DFT results

SrZrGe₂O₇ in C2
functional: r2SCAN+rVV10
shear modulus: 53 GPa
tensile modulus: 137 GPa

SbO(AsO₄) in P2₁2₁2₁
functional: r2SCAN meta-GGA
mass density: 4.60 g/cm3
energy relative to the most stable decomposition products: -74 meV atom⁻¹
atomisation energy per atom: 4.15 eV per atom